Calculated properties

Task: estimate the HSE06+D3(BJ) result for monoclinic TaSn3SSe7 [No. 6].
Answer: formation energy -0.55 eV/atom

Q: What does GGA-PBEsol give for orthorhombic U2CoPtSn [No. 26]?
A: The formation energy is -0.29 eV/atom.

Task: estimate the r²SCAN+D3(BJ) result for monoclinic Nb2VS6 [No. 8].
Answer: formation energy -1.23 eV/atom

Q: What does vdW-DF-cx give for monoclinic Ta2Re4W [No. 12] (remark: doubtful: it includes the strain energy of another functional's geometry)?
A: The formation energy is -0.09 eV/atom.